DFT results

| Crystal | Case | Functional | Remark | Shortest adsorbate–surface N–Zr distance [Å] | Maximum change in N–N bond length upon adsorption [Å] |
|---|---|---|---|---|---|
| N2 adsorbate on a fluorinated m-ZrO2(-111) slab, 18.0 F atoms/nm² | adsorbed as the whole molecule, 0.75 per square nanometre | r2SCAN+rVV10 | the surface is metastable, as it has a lower form | 2.91 | -0.001 |